First-principles data

(11-20) trigonal CdZn$_{2}$Se$_{3}$ surface [P3m1], t$_{film}$ = 4.2 Å by PBE → E$_{vac}$ − E$_{VBM}$ 5.8 eV
(010) monoclinic SnGeO$_{4}$ surface [P2$_{1}$/c], t$_{film}$ = 9.4 Å by r2SCAN → E$_{vac}$ − E$_{VBM}$ 8.4 eV
(001) tetragonal Na$_{4}$OBr$_{2}$ surface [I4/mmm], t$_{film}$ = 14.5 Å by LDA → E$_{vac}$ − E$_{VBM}$ 4.5 eV
(11-20) rhombohedral Cs$_{4}$CdAsP surface [R3m], t$_{film}$ = 6.2 Å by PBEsol → E$_{vac}$ − E$_{VBM}$ 1.8 eV
(0001) alpha-quartz-type BeF$_{2}$ surface, t$_{film}$ = 10.6 Å by LDA → E$_{vac}$ − E$_{VBM}$ 9.2 eV
(100) tetragonal ZrO$_{2}$ surface, t$_{film}$ = 7.2 Å by PBEsol → E$_{vac}$ − E$_{VBM}$ 6.1 eV
stishovite (SiO2) [P42/mnm], (110) surface, 14.8 Å film by PBEsol → E$_{vac}$ − E$_{VBM}$ 7.9 eV [experiment: SiO2 (amorphous): ionisation energy = 9.4 eV]
rock-salt PbSe [Fm-3m], (001) surface, 15.2 Å film by PBEsol → E$_{vac}$ − E$_{VBM}$ 4.5 eV
GeP [C2/m], sheet, 2 layers by PBE+D3(BJ) → E$_{vac}$ − E$_{VBM}$ 5.0 eV
hexagonal BN [P-6m2], 2D slab, 2L by rev-vdW-DF2 (remark: doubtful) → E$_{vac}$ − E$_{VBM}$ 6.0 eV
(010) orthorhombic Cd$_{3}$SeTe$_{2}$ surface [Imm2], t$_{film}$ = 20.2 Å by r2SCAN → E$_{vac}$ − E$_{VBM}$ 5.6 eV
(010) monoclinic Al$_{4}$PAs$_{2}$Sb surface [Cm], t$_{film}$ = 6.1 Å by HSE06 (remark: doubtful: the step to a band edge, which was taken from another method's bands, may not hold here) → E$_{vac}$ − E$_{VBM}$ 5.7 eV
rhombohedral SnZnSe$_{2}$ [R3m], 2D slab, 1-layer by rev-vdW-DF2 (remark: doubtful) → E$_{vac}$ − E$_{VBM}$ 6.4 eV
wurtzite AlP [P63mc], (10-10) surface, 13.4 Å film by LAK → E$_{vac}$ − E$_{VBM}$ 6.1 eV
(110) tetragonal KNaH$_{2}$ surface [P4/mmm], t$_{film}$ = 15.4 Å by LDA → E$_{vac}$ − E$_{VBM}$ 3.8 eV
(110) orthorhombic HfSnS$_{4}$ surface [Imma], t$_{film}$ = 5.1 Å by PBE → E$_{vac}$ − E$_{VBM}$ 6.0 eV
(111) cubic C surface [Fd-3m], 10.3-Å-thick slab passivated with hydrogen by LDA → E$_{vac}$ − E$_{VBM}$ 3.8 eV
In5P2As2Sb [I-4m2], (100) surface, 6.4 Å film by LDA → E$_{vac}$ − E$_{VBM}$ 4.9 eV
(11-20) rhombohedral AgInTe$_{2}$ surface [R3m], t$_{film}$ = 4.7 Å by PBE → E$_{vac}$ − E$_{VBM}$ 5.4 eV
(110) orthorhombic AlInGaPSb$_{2}$ surface [C222$_{1}$], t$_{film}$ = 5.7 Å by LDA → E$_{vac}$ − E$_{VBM}$ 4.6 eV
(110) zinc-blende SnC surface, 7.1-Å-thick slab passivated with hydrogen by PBEsol → E$_{vac}$ − E$_{VBM}$ 4.6 eV
wurtzite GaAs [P63mc], (11-20) surface, 8.0 Å film by LDA → E$_{vac}$ − E$_{VBM}$ 5.4 eV [experiment: GaAs (F-43m): ionisation energy = 5.56 eV]
TiSiC2 [R3m], (11-20) surface, 6.3 Å film by LDA → E$_{vac}$ − E$_{VBM}$ 4.2 eV
(100) orthorhombic Ge$_{5}$Si surface [Imm2], 4.0-Å-thick slab passivated with hydrogen by LDA → E$_{vac}$ − E$_{VBM}$ 4.6 eV
GaSe, sheet, under +2% of biaxial strain in its plane by HSE06 → E$_{vac}$ − E$_{VBM}$ 6.1 eV
(100) InGaAl2N4 surface [I-4, #82], film 4.6 angstroms in thickness by HSEsol → E$_{vac}$ − E$_{VBM}$ 4.9 eV
(010) orthorhombic Cd$_{2}$ZnTe$_{3}$ surface [Imm2], t$_{film}$ = 6.7 Å by PBEsol → E$_{vac}$ − E$_{VBM}$ 5.1 eV
ferruccite (NaBF4) [Cmcm], (001) surface, 3.5 Å film by r2SCAN → E$_{vac}$ − E$_{VBM}$ 9.6 eV
ZnSe, slab model of the (10-10) surface, thickness of about 10 Å, with substitution of the outermost Se by S by HSE06 → E$_{vac}$ − E$_{VBM}$ 6.5 eV
(10-11) corundum-type In$_{2}$O$_{3}$ surface, t$_{film}$ = 4.6 Å by HSE06@PBE → E$_{vac}$ − E$_{VBM}$ 7.2 eV [experiment: In2O3 (Ia-3): ionisation energy = 8.15 eV]
(100) tetragonal GeSc$_{2}$Te$_{4}$ surface [I-4m2], t$_{film}$ = 5.9 Å by LDA → E$_{vac}$ − E$_{VBM}$ 5.1 eV
rhombohedral BiSbSTe$_{2}$ [R3m], 2D slab, 2L by HSE06@PBE (remark: doubtful) → E$_{vac}$ − E$_{VBM}$ 5.0 eV